DFT results

Task: estimate the r²SCAN result for a gallium–silver defect pair (GaZn–AgZn) in ZnO (zinc(II) oxide) (charge 0) (remark: such values missed their lab check).
Answer: ΔE_B(O 1s) w.r.t. perfect bulk (initial-state approx., 1 atom, 1.3 Å from defect center) 0.06 eV, initial-state E_B(defective) − E_B(pristine) for O 1s, averaged over 2 atoms 2.5 Å from the defect center 0.65 eV, ΔE_B(O 1s) w.r.t. perfect bulk (initial-state approx., 1 atom, 2.7 Å from defect center) -0.57 eV, ΔE_B(O 1s) w.r.t. perfect bulk (initial-state approx., 1 atom, 2.8 Å from defect center) -0.48 eV, ΔE_B(O 1s) w.r.t. perfect bulk (initial-state approx., 1 atom, 3.4 Å from defect center) 0.57 eV and ΔE_B(O 1s) w.r.t. perfect bulk (initial-state approx., 1 atom, 3.7 Å from defect center) -0.58 eV

Q: What does PW6B95-D3(BJ)//ωB97X-D3(BJ) give for the protonolysis reaction Si(CH₃)(NH₂)₃(g) + NH₃(g) → Si(NH₂)₄(g) + CH₄(g) (remark: the same calculation in ωB97M-V missed its lab check on activation energies)?
A: The 298 K activation enthalpy for the singlet channel measured from the separated-reactant asymptote is 174.3 kJ mol⁻¹.

Task: estimate the rev-vdW-DF2 result for the band of the Si-N stretch of NH2 bonded to Si (mixed with the motion of the slab's own bonds; the lower in wavenumber of 2 such; one mode per cell) at the reacting site after the step Ru(dmbd)(CO)3 → Ru(dmbd)(CO)2* + CO (dmbd = 2,3-dimethylbutadiene) on (0001) surface of β-Si₃N₄ bearing 6.0 NH₂ and 6.0 NH per square nanometer (1.5 nm² cell) (remark: such values missed their lab check in r2SCAN+rVV10; the product may have lower forms).
Answer: harmonic wavenumber 779 cm^-1

Task: estimate the HSE06 ΔSCF result for a Si atom (bonded to 3 C at 1.87 to 1.99 Å; 1.9 Å from the defect's centre; 1.8 Å into the 4H-SiC from the interface) at a C vacancy (charge 0; 3.7 Å into the 4H-SiC from the interface) in a stack of SiO₂ layer on the 4H-SiC(1-100) surface (remark: atoms' shifts narrowly missed their lab check; one small model of the interface; the frozen core made Si's shifts 12% too large in test molecules).
Answer: Si 2p core-level shift (CLS) referenced to the average binding energy inside the 4H-SiC with the defect absent -0.50 eV

Task: estimate the HSE result for a nitrogen–germanium defect pair (NO–GeSi) in quartz (silicon dioxide) in No. 154 (in its lowest form at each charge) (remark: the supercell may bias an open shell's anisotropy; not checked against measurements).
Answer: change in formation energy per unit tensile biaxial strain in the (001) plane for charge state +1 with the Fermi level at the valence band maximum -5 meV/%, minimum ∂E_form/∂ε over orientations, uniaxial tension along [100] with lateral relaxation, charge state +1, Fermi level at E_v -18 meV/% and upper limit over orientations of the formation energy vs. tensile strain slope, uniaxial stress along [100], charge +1, Fermi energy at the valence band edge 6 meV/%

Q: What does rev-vdW-DF2 give for Al(dmap)I2 adsorbed on Al/Cu-terminated θ-CuAl2(101) (dmap: 1-dimethylamino-2-propoxide) (remark: some starts fell apart, so it may be short-lived)?
A: The closest Al(ads)–Cu(surf) contact is 2.35 Å, the shortest bond between an Al atom of the adsorbate and an Al atom of the surface is 2.96 Å, the closest O(ads)–Al(surf) contact is 1.96 Å, the closest N(ads)–Al(surf) contact is 2.21 Å, the closest I(ads)–Al(surf) contact is 2.76 Å and the longest C–C bond in the adsorbed species is 1.54 Å.

Task: estimate the HSE result for a tantalum–barium defect pair (TaHf–BaHf) in monoclinic hafnium dioxide (net spin 1 μB at charge +2 and 0 μB at charge +1) (remark: from an extrapolated curve; such barriers missed their lab check, and real ones can be far lower).
Answer: classical thermal barrier for electron capture from the 1D configuration-coordinate model, starting charge state +2 1.78 eV

Task: estimate the r²SCAN result for decohesion at a (10-10) layer of selenium atoms substituting for nitrogen in AlN (aluminium nitride) in No. 186 (wurtzite structure, 1.62 Se per nm² or 1 per 4 primitive cells of the plane, neutral cell, cut between atomic planes 1.79 Å apart, with Al and N outermost on both sides).
Answer: rigid decohesion energy at an opening of 0.25 Å 0.525 J/m², rigid decohesion energy at an opening of 0.45 Å 1.284 J/m², rigid decohesion energy at an opening of 0.65 Å 2.059 J/m², rigid decohesion energy at an opening of 0.9 Å 2.895 J/m², rigid decohesion energy at an opening of 1.4 Å 3.989 J/m² and rigid decohesion energy at an opening of 2.2 Å 4.663 J/m²

Q: What does r²SCAN give for a fluorine–phosphorus defect pair (Fᵢ–P_Ge) in zinc-blende Si₀.₅Ge₀.₅ in No. 216 (an ordered alloy, charge 0, C3v symmetry, local vibrational mode: the 4th highest of 5, 2-fold degenerate, in a phonon gap)?
A: The fractional contribution of the defect's fluorine atom to the kinetic energy of the mode is 0.71, the normalised kinetic energy distribution (KED) weight of the Ge atom contributing more to the mode out of 2 nearby is 0.04 and the squared amplitude of the normalized mass-weighted eigenvector on a nearby Ge atom (smaller value of 2 such atoms) is 0.04.

Task: estimate the r2SCAN+rVV10 result for the ligand transfer F* + SOCl2 → Cl* + SOFCl, which hands Cl to a top In atom (originally bonded to 6 F) on (01-12)-oriented InF₃ surface (1.17 nm² cell) (remark: not checked against measurements).
Answer: pre-reaction adsorption energy, negative for a bound state -0.63 eV, ΔE_r from isolated reactants to desorbed products -0.37 eV, reaction energy to the adsorbed products, referenced to the separated reactants, excluding desorption -0.63 eV and desorption energy (E_des) of the gas-phase product 0.26 eV

Task: estimate the r2SCAN+rVV10 result for the band of the in-plane vibration of H bonded to three W (mixed with the up-and-down vibration of H bonded to three W; the higher in wavenumber of 2 such; one mode per cell) at the reacting site after the step aniline → NHPh* + H* (aniline dissociates at a bond to H) on clean (110) surface of tungsten (1.1 nm² cell) (remark: the product may have lower forms).
Answer: portion of the band attributable to the stated motion 63 %

Task: estimate the B3LYP-D4/C-PCM with no outer waters result for aqueous [Ba(NO3)(H2O)8]⁺ (capped square antiprismatic, singlet, ligand bound by 1 O; ligand, in any protonation state: nitrate).
Answer: harmonic wavenumber of the highest-frequency mode 3852 cm^-1